{"formula": "gaseous Rh(Me-amd)", "case": "name: (N,N'-dimethylacetamidinato)rhodium", "xc": "binary-encounter-Bethe (BEB) theory on Hartree-Fock orbitals with an ωB97M-V threshold", "remark": "not checked against measurements; a ground state's spin is unsure", "Maxwell-averaged electron ionisation rate coefficient ⟨σv⟩ at T_e = 2 eV [m³/s]": 1.6e-15, "Maxwell-averaged electron ionisation rate coefficient ⟨σv⟩ at T_e = 3 eV [m³/s]": 8.2e-15}
{"formula": "gaseous i-Si4H10", "case": "name: isotetrasilane", "xc": "binary-encounter-Bethe (BEB) theory on G0W0 levels//ωB97X-D3(BJ)", "remark": "not checked against measurements", "Maxwell-averaged electron ionisation rate coefficient ⟨σv⟩ at T_e = 2 eV [m³/s]": 5.4e-16, "Maxwell-averaged electron ionisation rate coefficient ⟨σv⟩ at T_e = 3 eV [m³/s]": 4.6e-15, "Maxwell-averaged electron ionisation rate coefficient ⟨σv⟩ at T_e = 5 eV [m³/s]": 3e-14, "Maxwell-averaged electron ionisation rate coefficient ⟨σv⟩ at T_e = 10 eV [m³/s]": 1.5e-13}
{"formula": "gaseous Ga(OAc)", "case": "name: (acetato)gallium", "xc": "binary-encounter-Bethe (BEB) theory on G0W0 levels//ωB97X-D3(BJ)", "remark": "not checked against measurements", "Maxwell-averaged electron ionisation rate coefficient ⟨σv⟩ at T_e = 2 eV [m³/s]": 2.8e-16, "Maxwell-averaged electron ionisation rate coefficient ⟨σv⟩ at T_e = 3 eV [m³/s]": 2.1e-15, "Maxwell-averaged electron ionisation rate coefficient ⟨σv⟩ at T_e = 5 eV [m³/s]": 1.4e-14, "Maxwell-averaged electron ionisation rate coefficient ⟨σv⟩ at T_e = 10 eV [m³/s]": 7.2e-14}
{"formula": "gaseous PtCl(CO)", "case": "name: carbonylchloroplatinum", "xc": "binary-encounter-Bethe (BEB) theory on G0W0 levels//ωB97X-D3(BJ)", "remark": "not checked against measurements", "Maxwell-averaged electron ionisation rate coefficient ⟨σv⟩ at T_e = 2 eV [m³/s]": 3.6e-16, "Maxwell-averaged electron ionisation rate coefficient ⟨σv⟩ at T_e = 3 eV [m³/s]": 2.9e-15, "Maxwell-averaged electron ionisation rate coefficient ⟨σv⟩ at T_e = 5 eV [m³/s]": 1.9e-14, "Maxwell-averaged electron ionisation rate coefficient ⟨σv⟩ at T_e = 10 eV [m³/s]": 9.3e-14}
{"formula": "gaseous Ir(NH2)2", "case": "name: diamidoiridium", "xc": "binary-encounter-Bethe (BEB) theory on Hartree-Fock orbitals with an ωB97M-V threshold", "remark": "not checked against measurements", "Maxwell-averaged electron ionisation rate coefficient ⟨σv⟩ at T_e = 2 eV [m³/s]": 4.5e-16}
{"formula": "gaseous TaO2", "case": "name: tantalum dioxide", "xc": "binary-encounter-Bethe (BEB) theory on G0W0 levels//ωB97X-D3(BJ)", "remark": "not checked against measurements", "Maxwell-averaged electron ionisation rate coefficient ⟨σv⟩ at T_e = 2 eV [m³/s]": 3e-16, "Maxwell-averaged electron ionisation rate coefficient ⟨σv⟩ at T_e = 3 eV [m³/s]": 2.2e-15, "Maxwell-averaged electron ionisation rate coefficient ⟨σv⟩ at T_e = 5 eV [m³/s]": 1.3e-14, "Maxwell-averaged electron ionisation rate coefficient ⟨σv⟩ at T_e = 10 eV [m³/s]": 6.2e-14}
{"formula": "gaseous SbCl3(py)", "case": "name: trichloro(pyridine)antimony", "xc": "binary-encounter-Bethe (BEB) theory on Hartree-Fock orbitals with an ωB97M-V threshold", "remark": "not checked against measurements", "Maxwell-averaged electron ionisation rate coefficient ⟨σv⟩ at T_e = 2 eV [m³/s]": 6e-16, "Maxwell-averaged electron ionisation rate coefficient ⟨σv⟩ at T_e = 3 eV [m³/s]": 5e-15, "Maxwell-averaged electron ionisation rate coefficient ⟨σv⟩ at T_e = 5 eV [m³/s]": 3.3e-14, "Maxwell-averaged electron ionisation rate coefficient ⟨σv⟩ at T_e = 10 eV [m³/s]": 1.7e-13}
{"formula": "gaseous AgCl(CO)", "case": "name: carbonylchlorosilver", "xc": "binary-encounter-Bethe (BEB) theory on G0W0 levels//ωB97X-D3(BJ)", "remark": "not checked against measurements", "Maxwell-averaged electron ionisation rate coefficient ⟨σv⟩ at T_e = 2 eV [m³/s]": 3.7e-16, "Maxwell-averaged electron ionisation rate coefficient ⟨σv⟩ at T_e = 3 eV [m³/s]": 2.8e-15, "Maxwell-averaged electron ionisation rate coefficient ⟨σv⟩ at T_e = 5 eV [m³/s]": 1.7e-14, "Maxwell-averaged electron ionisation rate coefficient ⟨σv⟩ at T_e = 10 eV [m³/s]": 8.5e-14}
{"formula": "gaseous MoHCl3", "case": "name: trichlorohydridomolybdenum", "xc": "binary-encounter-Bethe (BEB) theory on G0W0 levels//ωB97X-D3(BJ)", "remark": "not checked against measurements", "Maxwell-averaged electron ionisation rate coefficient ⟨σv⟩ at T_e = 2 eV [m³/s]": 3.3e-16, "Maxwell-averaged electron ionisation rate coefficient ⟨σv⟩ at T_e = 3 eV [m³/s]": 3e-15, "Maxwell-averaged electron ionisation rate coefficient ⟨σv⟩ at T_e = 5 eV [m³/s]": 2.1e-14, "Maxwell-averaged electron ionisation rate coefficient ⟨σv⟩ at T_e = 10 eV [m³/s]": 1.1e-13}
{"formula": "gaseous InMe", "case": "name: methylindium", "xc": "binary-encounter-Bethe (BEB) theory on G0W0 levels//ωB97X-D3(BJ)", "remark": "not checked against measurements", "Maxwell-averaged electron ionisation rate coefficient ⟨σv⟩ at T_e = 2 eV [m³/s]": 7.8e-16, "Maxwell-averaged electron ionisation rate coefficient ⟨σv⟩ at T_e = 3 eV [m³/s]": 4e-15, "Maxwell-averaged electron ionisation rate coefficient ⟨σv⟩ at T_e = 5 eV [m³/s]": 1.8e-14, "Maxwell-averaged electron ionisation rate coefficient ⟨σv⟩ at T_e = 10 eV [m³/s]": 7.3e-14}
{"formula": "gaseous GeMe3(NHMe)", "case": "name: trimethyl(methylamino)germane", "xc": "binary-encounter-Bethe (BEB) theory on G0W0 levels//ωB97X-D3(BJ)", "remark": "not checked against measurements", "Maxwell-averaged electron ionisation rate coefficient ⟨σv⟩ at T_e = 2 eV [m³/s]": 5.2e-16, "Maxwell-averaged electron ionisation rate coefficient ⟨σv⟩ at T_e = 3 eV [m³/s]": 4e-15, "Maxwell-averaged electron ionisation rate coefficient ⟨σv⟩ at T_e = 5 eV [m³/s]": 2.6e-14, "Maxwell-averaged electron ionisation rate coefficient ⟨σv⟩ at T_e = 10 eV [m³/s]": 1.4e-13}
{"formula": "gaseous CoCp(CO)(NCMe)", "case": "name: (acetonitrile)(carbonyl)(cyclopentadienyl)cobalt", "xc": "binary-encounter-Bethe (BEB) theory on Hartree-Fock orbitals with an ωB97M-V threshold", "remark": "not checked against measurements; its ionization threshold is unsure; a ground state's spin is unsure", "Maxwell-averaged electron ionisation rate coefficient ⟨σv⟩ at T_e = 2 eV [m³/s]": 1.8e-15, "Maxwell-averaged electron ionisation rate coefficient ⟨σv⟩ at T_e = 3 eV [m³/s]": 7.9e-15, "Maxwell-averaged electron ionisation rate coefficient ⟨σv⟩ at T_e = 5 eV [m³/s]": 3.5e-14, "Maxwell-averaged electron ionisation rate coefficient ⟨σv⟩ at T_e = 10 eV [m³/s]": 1.6e-13}
{"formula": "gaseous Fe(C4H6)(CO)", "case": "name: (butadiene)(carbonyl)iron", "xc": "binary-encounter-Bethe (BEB) theory on G0W0 levels//ωB97X-D3(BJ)", "remark": "not checked against measurements; spin-contaminated", "Maxwell-averaged electron ionisation rate coefficient ⟨σv⟩ at T_e = 2 eV [m³/s]": 9.1e-16, "Maxwell-averaged electron ionisation rate coefficient ⟨σv⟩ at T_e = 3 eV [m³/s]": 5.2e-15, "Maxwell-averaged electron ionisation rate coefficient ⟨σv⟩ at T_e = 5 eV [m³/s]": 2.7e-14, "Maxwell-averaged electron ionisation rate coefficient ⟨σv⟩ at T_e = 10 eV [m³/s]": 1.3e-13}
{"formula": "gaseous GeH3Et", "case": "name: ethylgermane", "xc": "binary-encounter-Bethe (BEB) theory on G0W0 levels//ωB97X-D3(BJ)", "remark": "not checked against measurements", "Maxwell-averaged electron ionisation rate coefficient ⟨σv⟩ at T_e = 2 eV [m³/s]": 2.1e-16, "Maxwell-averaged electron ionisation rate coefficient ⟨σv⟩ at T_e = 3 eV [m³/s]": 2e-15, "Maxwell-averaged electron ionisation rate coefficient ⟨σv⟩ at T_e = 5 eV [m³/s]": 1.4e-14, "Maxwell-averaged electron ionisation rate coefficient ⟨σv⟩ at T_e = 10 eV [m³/s]": 7.8e-14}
{"formula": "gaseous Sr(O2CH)2", "case": "name: bis(formato)strontium", "xc": "binary-encounter-Bethe (BEB) theory on G0W0 levels//ωB97X-D3(BJ)", "remark": "not checked against measurements", "Maxwell-averaged electron ionisation rate coefficient ⟨σv⟩ at T_e = 2 eV [m³/s]": 2.2e-16, "Maxwell-averaged electron ionisation rate coefficient ⟨σv⟩ at T_e = 3 eV [m³/s]": 2e-15, "Maxwell-averaged electron ionisation rate coefficient ⟨σv⟩ at T_e = 5 eV [m³/s]": 1.4e-14, "Maxwell-averaged electron ionisation rate coefficient ⟨σv⟩ at T_e = 10 eV [m³/s]": 8.1e-14}
{"formula": "gaseous Zn(NEt2)", "case": "name: (diethylamido)zinc", "xc": "binary-encounter-Bethe (BEB) theory on G0W0 levels//ωB97X-D3(BJ)", "remark": "not checked against measurements", "Maxwell-averaged electron ionisation rate coefficient ⟨σv⟩ at T_e = 2 eV [m³/s]": 9.2e-16, "Maxwell-averaged electron ionisation rate coefficient ⟨σv⟩ at T_e = 3 eV [m³/s]": 5.3e-15, "Maxwell-averaged electron ionisation rate coefficient ⟨σv⟩ at T_e = 5 eV [m³/s]": 2.8e-14, "Maxwell-averaged electron ionisation rate coefficient ⟨σv⟩ at T_e = 10 eV [m³/s]": 1.3e-13}
{"formula": "gaseous GaCl2(NMe3)", "case": "name: dichloro(trimethylamine)gallium", "xc": "binary-encounter-Bethe (BEB) theory on G0W0 levels//ωB97X-D3(BJ)", "remark": "not checked against measurements", "Maxwell-averaged electron ionisation rate coefficient ⟨σv⟩ at T_e = 2 eV [m³/s]": 6.9e-16, "Maxwell-averaged electron ionisation rate coefficient ⟨σv⟩ at T_e = 3 eV [m³/s]": 5e-15, "Maxwell-averaged electron ionisation rate coefficient ⟨σv⟩ at T_e = 5 eV [m³/s]": 3.1e-14, "Maxwell-averaged electron ionisation rate coefficient ⟨σv⟩ at T_e = 10 eV [m³/s]": 1.5e-13}
{"formula": "gaseous AlMeF2", "case": "name: difluoro(methyl)aluminium", "xc": "binary-encounter-Bethe (BEB) theory on G0W0 levels//ωB97X-D3(BJ)", "remark": "not checked against measurements", "Maxwell-averaged electron ionisation rate coefficient ⟨σv⟩ at T_e = 2 eV [m³/s]": 5e-17, "Maxwell-averaged electron ionisation rate coefficient ⟨σv⟩ at T_e = 3 eV [m³/s]": 6.5e-16, "Maxwell-averaged electron ionisation rate coefficient ⟨σv⟩ at T_e = 5 eV [m³/s]": 6e-15, "Maxwell-averaged electron ionisation rate coefficient ⟨σv⟩ at T_e = 10 eV [m³/s]": 4.1e-14}
{"formula": "gaseous RhF2(OH)", "case": "name: difluoro(hydroxo)rhodium", "xc": "binary-encounter-Bethe (BEB) theory on G0W0 levels//ωB97X-D3(BJ)", "remark": "not checked against measurements", "Maxwell-averaged electron ionisation rate coefficient ⟨σv⟩ at T_e = 2 eV [m³/s]": 1e-16, "Maxwell-averaged electron ionisation rate coefficient ⟨σv⟩ at T_e = 3 eV [m³/s]": 1.1e-15, "Maxwell-averaged electron ionisation rate coefficient ⟨σv⟩ at T_e = 5 eV [m³/s]": 8.7e-15, "Maxwell-averaged electron ionisation rate coefficient ⟨σv⟩ at T_e = 10 eV [m³/s]": 5.3e-14}
{"formula": "gaseous Co(OMe)2", "case": "name: dimethoxocobalt", "xc": "binary-encounter-Bethe (BEB) theory on G0W0 levels//ωB97X-D3(BJ)", "remark": "not checked against measurements", "Maxwell-averaged electron ionisation rate coefficient ⟨σv⟩ at T_e = 2 eV [m³/s]": 3.1e-16, "Maxwell-averaged electron ionisation rate coefficient ⟨σv⟩ at T_e = 3 eV [m³/s]": 2.5e-15, "Maxwell-averaged electron ionisation rate coefficient ⟨σv⟩ at T_e = 5 eV [m³/s]": 1.6e-14, "Maxwell-averaged electron ionisation rate coefficient ⟨σv⟩ at T_e = 10 eV [m³/s]": 8.6e-14}
{"formula": "gaseous AlH2(NHtBu)", "case": "name: (tert-butylamido)dihydridoaluminium", "xc": "binary-encounter-Bethe (BEB) theory on G0W0 levels//ωB97X-D3(BJ)", "remark": "not checked against measurements", "Maxwell-averaged electron ionisation rate coefficient ⟨σv⟩ at T_e = 2 eV [m³/s]": 4.2e-16, "Maxwell-averaged electron ionisation rate coefficient ⟨σv⟩ at T_e = 3 eV [m³/s]": 3.6e-15, "Maxwell-averaged electron ionisation rate coefficient ⟨σv⟩ at T_e = 5 eV [m³/s]": 2.4e-14, "Maxwell-averaged electron ionisation rate coefficient ⟨σv⟩ at T_e = 10 eV [m³/s]": 1.3e-13}
{"formula": "gaseous MoO2(OMe)", "case": "name: methoxodioxomolybdenum", "xc": "binary-encounter-Bethe (BEB) theory on G0W0 levels//ωB97X-D3(BJ)", "remark": "not checked against measurements", "Maxwell-averaged electron ionisation rate coefficient ⟨σv⟩ at T_e = 2 eV [m³/s]": 2.3e-16, "Maxwell-averaged electron ionisation rate coefficient ⟨σv⟩ at T_e = 3 eV [m³/s]": 2e-15, "Maxwell-averaged electron ionisation rate coefficient ⟨σv⟩ at T_e = 5 eV [m³/s]": 1.4e-14, "Maxwell-averaged electron ionisation rate coefficient ⟨σv⟩ at T_e = 10 eV [m³/s]": 7.7e-14}
{"formula": "gaseous CFI", "case": "name: fluoroiodomethylene", "xc": "binary-encounter-Bethe (BEB) theory on G0W0 levels//ωB97X-D3(BJ)", "remark": "not checked against measurements", "Maxwell-averaged electron ionisation rate coefficient ⟨σv⟩ at T_e = 2 eV [m³/s]": 3e-16, "Maxwell-averaged electron ionisation rate coefficient ⟨σv⟩ at T_e = 3 eV [m³/s]": 2.3e-15, "Maxwell-averaged electron ionisation rate coefficient ⟨σv⟩ at T_e = 5 eV [m³/s]": 1.4e-14, "Maxwell-averaged electron ionisation rate coefficient ⟨σv⟩ at T_e = 10 eV [m³/s]": 6.3e-14}
{"formula": "gaseous NSi2H6", "case": "name: disilylaminyl radical", "xc": "binary-encounter-Bethe (BEB) theory on G0W0 levels//ωB97X-D3(BJ)", "remark": "not checked against measurements", "Maxwell-averaged electron ionisation rate coefficient ⟨σv⟩ at T_e = 2 eV [m³/s]": 2e-16, "Maxwell-averaged electron ionisation rate coefficient ⟨σv⟩ at T_e = 3 eV [m³/s]": 2e-15, "Maxwell-averaged electron ionisation rate coefficient ⟨σv⟩ at T_e = 5 eV [m³/s]": 1.4e-14, "Maxwell-averaged electron ionisation rate coefficient ⟨σv⟩ at T_e = 10 eV [m³/s]": 7.7e-14}